First-principles data

monoclinic ZnBaP(100) (space group C2/m) (11.4 Å thick) was studied in r2SCAN+SOC, where its surface energy γ equals 0.72 J m⁻².